formula	space group	theory	result
AgHgCl	Pmn21	r2SCAN+rVV10 shifted to the HSE06 gap	a-axis refractive index at 589 nm 1.04; b-axis refractive index at 589 nm 2.86; n (E ∥ c, λ = 589 nm) 1.68
triclinic Cr1 Li4 Nb1 O12 W2	P1	r2SCAN+U shifted to the HSE06 gap	n at 589 nm along the indicatrix axis 47° from the crystallographic c axis 2.29; refractive index n at 26° from [100] (λ = 589 nm) 2.31; n at 589 nm along the indicatrix axis 44° from the crystallographic c axis 2.33